Calculated properties

SnRhNiHf (F-43m) by DFT-r2SCAN -> colour parameter L* 73, CIELAB a* 1, CIELAB b* (+ yellow, − blue) 0.00, C* value in CIELAB color space 1
Ag4Cu2Sr3 (C2/m) by DFT-r2SCAN -> colour parameter L* 83, CIELAB a* -4, CIELAB b* (+ yellow, − blue) 4, C* value in CIELAB color space 6